- aluminum nitride, Hf_{Al} defect, charge -1, spin 1, about Cs symmetry, nucleus: Al with 4 N at 1.87 to 1.91 Å, 5.35 Å from the atom with the most spin, mean of 2 alike: PBEsol on HSE06 geometries (remark: the ground state is unsure; the isotropic part lacks core polarization) isotropic ²⁷Al HFCC 14.5 MHz, axial part b of the aluminum-27 hyperfine interaction (A∥ = A_iso + 2b) 0.50 MHz